Simulation summary

α-In2Se3-type monolayer of Ga2Se3 at the transition state of uniform polarization reversal, the polar form is taken with its fourfold metal below and sixfold above, doped by two symmetric gates, carriers at 300 K, atoms held fixed
functional: r2SCAN+rVV10
remark: not checked against measurements
electronic free energy relative to its polar form with 10×10¹³ holes per cm²: -24.79 meV per 5-atom cell
electronic free energy relative to its polar form with 3×10¹³ holes per cm²: 19.22 meV per 5-atom cell
electronic free energy relative to its polar form with 1×10¹³ holes per cm²: 34.44 meV per 5-atom cell
electronic free energy relative to its polar form with no carriers: 42.47 meV per 5-atom cell
electronic free energy relative to its polar form with 1×10¹³ electrons per cm²: 45.65 meV per 5-atom cell
electronic free energy relative to its polar form with 3×10¹³ electrons per cm²: 52.01 meV per 5-atom cell